Task: estimate the optB88-vdW//PBE0-D3(BJ) result for the gas-phase reaction Rh(acac)3 → Rh(acac)2(CH3) + CH3C(O)CHCO (acac: acetylacetonate) (remark: not checked against measurements).
Answer: molar reaction enthalpy at 298 K 196.8 kJ mol⁻¹

Task: estimate the ωB97M(2)//PBE0-D3(BJ) result for the gas-phase reaction Al(N(CH3)2)2I → Al(N(CH3)2)I + N(CH3)2 (remark: not checked against measurements).
Answer: molar reaction enthalpy at 298 K 378.3 kJ mol⁻¹

Task: estimate the ωB97M-V//PBE0-D3(BJ) result for the gas-phase reaction WO2F2 → WO2F + F.
Answer: molar reaction enthalpy at 298 K 577.0 kJ mol⁻¹

Task: estimate the RPBE//PBE0-D3(BJ) result for the gas-phase reaction Al(Me-amd)(CH3)2 → Al(CH3)3 + CH3NCNCH3 (Me-amd: N,N'-dimethylacetamidinate) (remark: not checked against measurements).
Answer: molar reaction enthalpy at 298 K 195.4 kJ mol⁻¹

Task: estimate the r2SCAN+rVV10//PBE0-D3(BJ) result for the gas-phase reaction AlH2(CH3CH(CH3)O) → AlH2(CH3) + CH3CHO (remark: not checked against measurements).
Answer: molar reaction enthalpy at 298 K 179.7 kJ mol⁻¹

Q: What does ωB97M-V//PBE0-D3(BJ) give for the gas-phase reaction Si(NHEt)(NMe2)3 → Si(NH2)(NMe2)3 + C2H4 (remark: not checked against measurements)?
A: The enthalpy change of the reaction at 298 K is 70.0 kJ mol⁻¹, the reaction Gibbs free energy at 298 K and 1 bar is 18 kJ mol⁻¹, the reaction Gibbs free energy at 500 K and 1 bar is -18 kJ mol⁻¹ and the reaction Gibbs free energy at 700 K and 1 bar is -55 kJ mol⁻¹.